Simulation summary

* tetragonal MgZnGe2As4 [I-4]: Boltzmann equation in r2SCAN+rVV10 share of the lattice thermal conductivity that is tunnelling between modes at 300 K by the Boltzmann equation in r2SCAN 0.65 %, ratio of the best direction's lattice thermal conductivity to the worst's at 300 K by the Boltzmann equation in r2SCAN 1.04, lattice thermal conductivity in its worst direction at 300 K by the Boltzmann equation in r2SCAN 13.58 W/(m K), mean width of the phonons, as a share of their frequency, at 300 K by the Boltzmann equation in r2SCAN 0.71 %, mean lattice thermal conductivity in r2SCAN with dispersion forces at 300 K 13.8 W/(m K)
* Zn2GeSiAs4 [I-4]: Boltzmann equation in r2SCAN share of the lattice thermal conductivity that is tunnelling between modes at 300 K by the Boltzmann equation in r2SCAN 0.52 %, ratio of the best direction's lattice thermal conductivity to the worst's at 300 K by the Boltzmann equation in r2SCAN 1.02, lattice thermal conductivity in its worst direction at 300 K by the Boltzmann equation in r2SCAN 19.12 W/(m K), mean width of the phonons, as a share of their frequency, at 300 K by the Boltzmann equation in r2SCAN 0.54 %, mean lattice thermal conductivity at 300 K by the Boltzmann equation in r2SCAN 19.33 W/(m K)
* wolframite-type ScNbO4: Boltzmann equation in r2SCAN share of the lattice thermal conductivity that is tunnelling between modes at 300 K by the Boltzmann equation in r2SCAN 6.06 %, ratio of the best direction's lattice thermal conductivity to the worst's at 300 K by the Boltzmann equation in r2SCAN 1.83, lattice thermal conductivity in its worst direction at 300 K by the Boltzmann equation in r2SCAN 5.69 W/(m K), mean width of the phonons, as a share of their frequency, in r2SCAN at 300 K 1.9 %, mean lattice thermal conductivity in r2SCAN at 300 K 8.31 W/(m K)
* orthorhombic La3AsS6 [Cmc21]: Boltzmann equation in r2SCAN+rVV10 share of the lattice thermal conductivity that is tunnelling between modes at 300 K by the Boltzmann equation in r2SCAN 15.24 %, ratio of the best direction's lattice thermal conductivity to the worst's at 300 K by the Boltzmann equation in r2SCAN 1.06, lattice thermal conductivity in its worst direction at 300 K by the Boltzmann equation in r2SCAN 1.27 W/(m K), mean width of the phonons, as a share of their frequency, at 300 K by the Boltzmann equation in r2SCAN 2.84 %, mean lattice thermal conductivity in r2SCAN with dispersion forces at 300 K 1.31 W/(m K)
* tetragonal Be2PbSiP4 [I-4]: Boltzmann equation in r2SCAN share of the lattice thermal conductivity that is tunnelling between modes at 300 K by the Boltzmann equation in r2SCAN 0.27 %, ratio of the best direction's lattice thermal conductivity to the worst's at 300 K by the Boltzmann equation in r2SCAN 1.24, lattice thermal conductivity in its worst direction at 300 K by the Boltzmann equation in r2SCAN 24.41 W/(m K), mean width of the phonons, as a share of their frequency, in r2SCAN at 300 K 0.4 %, mean lattice thermal conductivity in r2SCAN at 300 K 28.3 W/(m K)
* monoclinic Ag2Ga2Se3S [C2]: Boltzmann equation in r2SCAN share of the lattice thermal conductivity that is tunnelling between modes at 300 K by the Boltzmann equation in r2SCAN 24.90 %, ratio of the best direction's lattice thermal conductivity to the worst's at 300 K by the Boltzmann equation in r2SCAN 1.22, lattice thermal conductivity in its worst direction at 300 K by the Boltzmann equation in r2SCAN 0.45 W/(m K), mean width of the phonons, as a share of their frequency, at 300 K by the Boltzmann equation in r2SCAN 5.13 %, mean lattice thermal conductivity at 300 K by the Boltzmann equation in r2SCAN 0.51 W/(m K)
* orthorhombic BaCdS2 [Pnma]: Boltzmann equation in r2SCAN share of the lattice thermal conductivity that is tunnelling between modes at 300 K by the Boltzmann equation in r2SCAN 13.90 %, ratio of the best direction's lattice thermal conductivity to the worst's at 300 K by the Boltzmann equation in r2SCAN 1.79, lattice thermal conductivity in its worst direction at 300 K by the Boltzmann equation in r2SCAN 0.92 W/(m K), mean width of the phonons, as a share of their frequency, at 300 K by the Boltzmann equation in r2SCAN 4.14 %, mean lattice thermal conductivity in r2SCAN at 300 K 1.2 W/(m K)
* rhombohedral ordered Ga0.5Al0.5Bi [R3m]: Boltzmann equation in r2SCAN+rVV10 share of the lattice thermal conductivity that is tunnelling between modes at 300 K by the Boltzmann equation in r2SCAN 0.21 %, mean width of the phonons, as a share of their frequency, at 300 K by the Boltzmann equation in r2SCAN 0.52 %
* rhombohedral ordered CdTe0.5Se0.5 [R3m]: Boltzmann equation in r2SCAN+rVV10 share of the lattice thermal conductivity that is tunnelling between modes at 300 K by the Boltzmann equation in r2SCAN 2.00 %, ratio of the best direction's lattice thermal conductivity to the worst's at 300 K by the Boltzmann equation in r2SCAN 1.02, lattice thermal conductivity in its worst direction at 300 K by the Boltzmann equation in r2SCAN 3.49 W/(m K), mean width of the phonons, as a share of their frequency, at 300 K by the Boltzmann equation in r2SCAN 3.20 %, mean lattice thermal conductivity at 300 K by the Boltzmann equation in r2SCAN 3.53 W/(m K)
* hexagonal CsLuS2 [P63/mmc]: Boltzmann equation in r2SCAN share of the lattice thermal conductivity that is tunnelling between modes at 300 K by the Boltzmann equation in r2SCAN 1.93 %, ratio of the best direction's lattice thermal conductivity to the worst's at 300 K by the Boltzmann equation in r2SCAN 1.85, lattice thermal conductivity in r2SCAN at 300 K in the worst direction 2.46 W/(m K), mean width of the phonons, as a share of their frequency, at 300 K by the Boltzmann equation in r2SCAN 1.80 %, mean lattice thermal conductivity at 300 K by the Boltzmann equation in r2SCAN 3.85 W/(m K)
* orthorhombic La2TiO5: Boltzmann equation in r2SCAN share of the lattice thermal conductivity that is tunnelling between modes at 300 K by the Boltzmann equation in r2SCAN 20.32 %, ratio of the lattice thermal conductivity in r2SCAN at 300 K in the best direction to that in the worst 2.28, lattice thermal conductivity in r2SCAN at 300 K in the worst direction 1.91 W/(m K), mean width of the phonons, as a share of their frequency, in r2SCAN at 300 K 4.5 %, mean lattice thermal conductivity at 300 K by the Boltzmann equation in r2SCAN 2.78 W/(m K)
* α-SnS: Boltzmann equation in r2SCAN+rVV10 share of the lattice thermal conductivity that is tunnelling between modes at 300 K by the Boltzmann equation in r2SCAN 4.52 %, ratio of the lattice thermal conductivity in r2SCAN with dispersion forces at 300 K in the best direction to that in the worst 2.94, lattice thermal conductivity in its worst direction at 300 K by the Boltzmann equation in r2SCAN 1.43 W/(m K), mean width of the phonons, as a share of their frequency, in r2SCAN with dispersion forces at 300 K 2.2 %, mean lattice thermal conductivity at 300 K by the Boltzmann equation in r2SCAN 2.47 W/(m K); vs observed: thermal conductivity = 3.03 W/(m K) (single crystal, 298 K, lattice part, before Se alloying)
* monoclinic AgMgInS3 [Cm]: Boltzmann equation in r2SCAN+rVV10 share of the lattice thermal conductivity that is tunnelling between modes at 300 K by the Boltzmann equation in r2SCAN 6.15 %, ratio of the best direction's lattice thermal conductivity to the worst's at 300 K by the Boltzmann equation in r2SCAN 2.11, lattice thermal conductivity in its worst direction at 300 K by the Boltzmann equation in r2SCAN 1.15 W/(m K), mean width of the phonons, as a share of their frequency, at 300 K by the Boltzmann equation in r2SCAN 3.57 %, mean lattice thermal conductivity at 300 K by the Boltzmann equation in r2SCAN 1.67 W/(m K), mean lattice thermal conductivity in r2SCAN with dispersion forces at 300 K in grains of 20 nm 0.864 W/(m K)
* TiSn2O4 [P42/mbc]: Boltzmann equation in r2SCAN share of the lattice thermal conductivity that is tunnelling between modes at 300 K by the Boltzmann equation in r2SCAN 17.49 %, ratio of the lattice thermal conductivity in r2SCAN at 300 K in the best direction to that in the worst 2.76, lattice thermal conductivity in r2SCAN at 300 K in the worst direction 2.04 W/(m K), mean width of the phonons, as a share of their frequency, in r2SCAN at 300 K 5.9 %, mean lattice thermal conductivity at 300 K by the Boltzmann equation in r2SCAN 3.24 W/(m K)
* Zr3SnO8 [P-43m]: Boltzmann equation in r2SCAN share of the lattice thermal conductivity that is tunnelling between modes at 300 K by the Boltzmann equation in r2SCAN 16.00 %, ratio of the best direction's lattice thermal conductivity to the worst's at 300 K by the Boltzmann equation in r2SCAN 1.00, lattice thermal conductivity in r2SCAN at 300 K in the worst direction 4.20 W/(m K), mean width of the phonons, as a share of their frequency, at 300 K by the Boltzmann equation in r2SCAN 3.50 %, mean lattice thermal conductivity at 300 K by the Boltzmann equation in r2SCAN 4.17 W/(m K)
* ScGa3N4 [Cm]: Boltzmann equation in r2SCAN share of the lattice thermal conductivity that is tunnelling between modes at 300 K by the Boltzmann equation in r2SCAN 0.00 %, ratio of the best direction's lattice thermal conductivity to the worst's at 300 K by the Boltzmann equation in r2SCAN 1.50, lattice thermal conductivity in r2SCAN at 300 K in the worst direction 54.4 W/(m K), mean width of the phonons, as a share of their frequency, at 300 K by the Boltzmann equation in r2SCAN 0.40 %, mean lattice thermal conductivity at 300 K by the Boltzmann equation in r2SCAN 65.81 W/(m K)